DFT-r2SCAN run on Sr₂Cu₃Ga₅ (P4̄m2, tetragonal) finished: number of 3d electrons per copper atom in filled states = 9.8, Cu 3d-band center vs. EF (occupied states) = -3.07 eV, number of 4s electrons per gallium atom in filled states = 1.2, Ga 4s-band center vs. EF (occupied states) = -6.19 eV, number of 4p electrons per gallium atom in filled states = 2.4, Ga 4p-band center vs. EF (occupied states) = -2.87 eV
DFT-r2SCAN run on BaAu₂Ga₅ (Immm, orthorhombic) finished: ρ × λ (worst axis) = 21.8 ×10⁻¹⁶ Ω m²
DFT-r2SCAN run on Pd₅SnAs (P4/mmm, tetragonal) finished: ρ × λ (worst axis) = 15.3 ×10⁻¹⁶ Ω m²
DFT-r2SCAN run on Ba₂MgAg₄Ge₃ (P4̄m2, tetragonal) finished: reflectance dip wavelength = 440 nm, minimum reflectance of the dip = 40 %
DFT-HSE06 run on Rb₂PtI₄Br₂ (I4/mmm, tetragonal) finished: calculated Eg (direct) = 1.15 eV, calculated fundamental gap including spin–orbit effects = 0.97 eV, calculated Eg^dir (with SOC) = 1.19 eV
r2SCAN+rVV10 run on Cs3NbTeS3 (R3m) finished: energy separation ΔE to the next valence band = 0.00 eV
r2SCAN+rVV10 run on HgNpCl₅ (P1̄, triclinic) finished: electron effective mass me* at 13° from the (001) normal = 7.7 m_e, electron effective mass at 13° from [110] = 26 m_e, effective mass of electrons at an angle of 23° to the normal of the (100) plane = 44 m_e
DFT-r2SCAN run on La₂MnAu₃Ge₄ (P4̄m2, tetragonal) finished: magnetic polarization J = 0.24 T, spin polarization ratio at the Fermi level = 11 %
DFT-HSE06 run on Rb₃Ho₂TmTe₆ (C2/m, monoclinic) (remark: 4f levels left out) finished: calculated Eg (direct) = 2.67 eV
DFT-r2SCAN run on MnCuAu4 (C2/m) finished: normalized volume derivative of the magnetic moment, (V/M)(dM/dV) = 0.27, bulk modulus (K) = 141 GPa
r2SCAN shifted to the HSE06 gap run on SrBe(OH)₄ (I4₁/acd, tetragonal) finished: direct optical absorption onset E_onset at 1 μm⁻¹ = 6.23 eV, calculated onset–gap separation (E_onset − E_gap) = 0.05 eV, direct optical absorption onset E_onset at 10 μm⁻¹ = 7.33 eV, α_dir(589 nm) = 0.00 per μm, limiting efficiency of a 0.5-micrometre-thick solar cell based on the direct absorption spectrum = 0.0 %
DFT-r2SCAN run on BaSrCa2Rh (P4/mmm) finished: number of 5p electrons per barium atom in filled states = 6.0, Ba 5p-band center vs. EF (occupied states) = -14.80 eV, number of 4d electrons per rhodium atom in filled states = 9.1, Rh 4d-band center vs. EF (occupied states) = -1.71 eV